Calculated properties

We ran rev-vdW-DF2//r2SCAN+rVV10 on the reaction PH3(g) → PH2* + H* (dissociative adsorption) at neighbouring atoms of two dimers in one row (bare Ge and bare Ge) on bare Ge(001)-2×1 surface (2.56 nm² cell) (remark: not checked against measurements) and found that its pre-reaction adsorption energy, negative when bound is -0.83 eV and its E(product) − E(separated reactants) is -1.01 eV.
When the reaction SiH3CH3(g) → SiH2CH3* + H* (dissociative adsorption) at the two atoms of one dimer (bare Si and bare Si) on bare Si(001)-2×1 surface with one P atom buried just below the reaction site (2.36 nm² cell) is calculated with rev-vdW-DF2//r2SCAN+rVV10 (remark: not checked against measurements), the pre-reaction adsorption energy, negative when bound is -0.45 eV and the E(product) − E(separated reactants) is -2.12 eV.
We ran HSE06-D3(BJ)//r2SCAN+rVV10 on the reaction Ga(CH3)3(g) → Ga(CH3)2* + CH3* (dissociative adsorption; Ga(CH3)2 goes to the P atom and CH3 to the Ga atom) at the two atoms of one dimer (bare Ga and bare P) on clean (2×4)-reconstructed (001) surface of GaP with mixed dimers (2.36 nm² cell) (remark: not checked against measurements) and found that its pre-reaction adsorption energy, negative when bound is -0.98 eV and its E(product) − E(separated reactants) is -1.50 eV.
When the reaction SiHCl(g) + H* → SiH2Cl* (insertion in a surface bond) at a surface Ge atom next to Si on Si(001)-(2×1):H (2.36 nm² cell) is calculated with RPBE//r2SCAN+rVV10 (remark: not checked against measurements), the pre-reaction adsorption energy, negative when bound is -0.18 eV and the E(product) − E(separated reactants) is -1.92 eV.
We ran r2SCAN+rVV10 on the ligand transfer F* + AlCl(CH3)2 → Cl* + AlF(CH3)2, which hands Cl to a top Si atom (originally bonded to 3 O and 1 F) on amorphous SiO2 with 4.1 F per nm² (1.45 nm² cell) (remark: not checked against measurements; one patch of a glass that a learned potential made) and found that its binding energy of the reactant on the surface before reaction (negative if bound) is -0.80 eV and its overall reaction energy, separated reactants to separated products is 0.36 eV.
We ran RPBE//r2SCAN+rVV10 on the etch step SOCl2(g) → Cl (on 1 Ti) + SOCl (on 1 O and 1 Ti) (SOCl2 breaking its S-Cl bond) on pristine rutile TiO2(110) (1.15 nm² cell) (remark: not checked against measurements; sensitive to the slab's thickness) and found that its binding energy of the reactant on the surface before reaction (negative if bound) is 0.28 eV and its energy of the product relative to the separated reactants is -0.41 eV.
When the reaction In(CH3)3(g) + H* → In(CH3)2* + CH4(g) (exchange with a surface group; the molecule's C atom bonds to the surface group's H atom, and the rest of the molecule stays on the surface) at a surface N atom on H/AlN(000-1) (H on three top atoms in four, 1.00 nm² cell) is calculated with HSE06-D3(BJ)//r2SCAN+rVV10 (remark: not checked against measurements), the pre-reaction adsorption energy, negative when bound is -1.97 eV, the reaction energy ΔE, separated reactants → separated products is -1.46 eV, the E(adsorbed products) − E(separated reactants), before desorption is -1.70 eV and the desorption energy E_des (gaseous product) is 0.24 eV.
We ran r2SCAN+rVV10 on the reaction SiCl2(g) + CH3* → CH2(SiHCl2)* (insertion in a surface bond) at a surface Si atom on otherwise H-covered (0001) surface of 4H-SiC (a neighbouring Si bears H, 0.98 nm² cell) (remark: not checked against measurements) and found that its pre-reaction adsorption energy, negative when bound is -0.37 eV and its E(product) − E(separated reactants) is -1.64 eV.